First-principles data

When intermetallic FeNiPt5 (space group Imm2, no. 44) is calculated with DFT-r2SCAN (remark: doubtful: it includes the strain energy of another functional's geometry), the ΔH_mix relative to FeNi6 (Immm) and FePt6 (Immm) is -33.69 meV atom⁻¹.